Task: estimate the DFT (PBEsol) result for Na5LiO6 in Cm (remark: doubtful: the cell and its end members may not have kept one structure).
Answer: alloy formation enthalpy from the C2/m parent compounds LiO and NaO 14.68 meV atom⁻¹